Calculated properties

compound; symmetry; system; method; result
ordered PbSi0.25Ge0.75; Pmm2, No. 25; -; r2SCAN meta-GGA; "density 7.379 g/cm³; mean distance to the nearest neighbour 2.694 Å; lattice constant a 3.816 Å; lattice constant b 3.969 Å; lattice constant c 15.97 Å; mean distance from the Pb site to its 4 nearest neighbours 3.139 Å"
In12C2P3N; P1; +2.4% biaxial strain in the (001) plane; DFT (PBEsol); volume 20.6 Å³ per atom
TaHfTeSSe2; Pm, No. 6; -1.2% isotropic strain within the (001) plane; r2SCAN+rVV10; calculated band gap 0.00 eV
Na2Li2MgZnTe4; Cm; -; MVS; calculated band gap 2.39 eV
SnRb2H5F; I4mm, No. 107; -; HSE06 hybrid DFT; "onset of strong absorption (10 per μm) 5.556 eV; reflectance at 589 nm 6.145 %; refractive index at 589 nm 1.659; extinction coefficient at 589 nm 0.000; refractive index at 193 nm 2.120; extinction coefficient at 193 nm 0.426"
Ni3Au2Ga2; R-3m; -; PET-OMat-S (machine-learned potential); "shear modulus (Hill average) 23.47 GPa; Young's modulus (Hill average) 66.09 GPa; Poisson's ratio (Hill average) 0.408; longitudinal speed of sound in a polycrystal 3.589 km/s; transverse speed of sound in a polycrystal 1.415 km/s; elastic Debye temperature 196.4 K"
WAlSe4; Cmmm; -; DFT (PBEsol); formation energy -0.30 eV per atom
boron monoselenide (BSe); R-3m, No. 166; P = 3 GPa; r2SCAN+D4; calculated band gap 1.75 eV